First-principles data

| compound | symmetry | method | result |
|---|---|---|---|
| MgCu2TiTe4 | I-42m | WC | directional harmonic mean hole mass ⟨1/mh*⟩⁻¹ 0.649 mₑ; single-crystal elastic constant C11 66.63 GPa; single-crystal elastic constant C12 52.90 GPa; single-crystal elastic constant C13 48.52 GPa; single-crystal elastic constant C33 64.62 GPa |
| cubic Cl₆Cs₂HgPb | Fm-3m, no. 225 | GGA-PBEsol | directional harmonic mean hole mass ⟨1/mh*⟩⁻¹ 0.448 mₑ |